- NiSi₂/GaAs(001) stack: r2SCAN γ_int 0.394 J/m²
- Al/Cd₂SeTe(110) stack: r2SCAN γ_int 0.664 J/m²
- NiGa on InAlP2(110): r2SCAN γ_int 0.917 J/m²
- Pb on InGaP2(001): r2SCAN γ_int 0.584 J/m²
- Pt₂Si/Ge(110) stack: r2SCAN γ_int 0.668 J/m²
- Mg/Cd₂SeTe(110) stack: r2SCAN γ_int -0.728 J/m²
- HfSi₂/Ga₂AsSb(001) stack: r2SCAN γ_int 0.341 J/m²
- Ru2Si on Ge(111): r2SCAN γ_int 0.637 J/m²